First-principles data

r²SCAN+rVV10 run on freestanding HfO₂ membrane with (111) faces and 6 cation layers, derived from the monoclinic P21/c polymorph, bare, doped with 1 Al for Hf and 1 interstitial H per 49 Å² cell, dopants in the middle layers (remark: not checked against measurements) finished: average ECN of Al = 5.7, average Al bond length = 1.945 angstrom, mean net atomic charge of Al from Bader analysis = 2.52 e, min. Al–H dist. = 2.25 angstrom, change in bond vectors far from the dopant atoms (mean) = 0.04 angstrom